Simulation summary

Compound & Symmetry & Theory & net spin moment [μB per atom] \\
\hline
PaCoSbAs & P4/nmm & DFT (PBE) & 0.00 \\